Calculated properties

We ran r²SCAN+rVV10 on the cerium gold antimonide CeAuSb2 (space group No. 129) and found that its formation enthalpy is -0.79 eV/atom. We ran HSE06 on Ba1 Li2 Si1 Te4 (space group No. 121) and found that its formation enthalpy is -1.04 eV/atom. We ran r²SCAN on the manganese arsenide Mn4As3 (space group No. 12) and found that its formation enthalpy is -0.41 eV/atom. We ran r²SCAN on ordered Mg0.2Cd0.8Te (space group No. 82) and found that its formation enthalpy is -0.67 eV/atom.